Task: estimate the r²SCAN on HSE06 geometries result for sulfur incorporated on the carbon sublattice neighboring vanadium incorporated on the silicon sublattice in 4H-silicon carbide (P6$_{3}$mc) (4H polytype, charge 0, spin 3/2, on the quasi-cubic site of C and the quasi-cubic site of Si, about Cs symmetry, nucleus: Si with 4 C at 1.83 to 1.93 Å, 2.68 Å from the atom with the most spin) (remark: the isotropic part lacks core polarization).
Answer: isotropic hyperfine constant a(²⁹Si) -8.81 MHz and silicon-29 dipolar hyperfine coupling constant (A∥ − A$_{iso}$)/2 -0.63 MHz